crystal; space group; case; theory; A_iso(¹³C) [MHz]; b(¹³C) (where A∥ = a + 2b) [MHz]; net unpaired spin inside the atomic Voronoi polyhedron [electrons]
4H-SiC; P63mc; Fe on Si's site, 4H polytype, charge -1, spin 5/2, on the hexagonal site of Si, about C3v symmetry, nucleus: C with 3 Si at 1.84 to 1.85 Å and 1 Fe at 2.01 Å, 2.01 Å from the atom with the most spin; PBEsol on HSE06 geometries; 3.06; 2.42; 0.170